Computed values

At the PBEsol ΔSCF on HSE06 geometries level, a Hf atom (bonded to 6 O at 2.10 to 2.18 Å; 2.2 Å from the defect's centre; 4.1 Å into the orthorhombic Hf0.5Zr0.5O2 from the interface) at an O vacancy (charge +1; spin moment 1 μB; 3.0 Å into the orthorhombic Hf0.5Zr0.5O2 from the interface) in a stack of orthorhombic Hf0.5Zr0.5O2(100) on amorphous SiO2 (remark: atoms' shifts narrowly missed their lab check; one small model of the interface; the alloy is an ordered stand-in; the frozen core made Hf's shifts 21% too large in test molecules) shows an initial-state part of the defect-induced Hf 4f BE shift (same atom, with vs. without the defect) of 0.35 eV and a final-state component of the Hf 4f CLS vs. the same atom in the defect-free cell of -0.40 eV.
At the r2SCAN ΔSCF level, interstitial B in monoclinic HfO2 in P21/c (charge -1, atom: Hf with 7 O at 2.12 to 2.27 Å and 1 B at 2.31 Å, 2.3 Å from the defect) (remark: such values missed their lab check, which had only other elements; the frozen core may make Hf's shifts 10 to 20% too large) shows an initial-state component of the hafnium 4f XPS chemical shift, referenced to the defect-free host of -0.70 eV.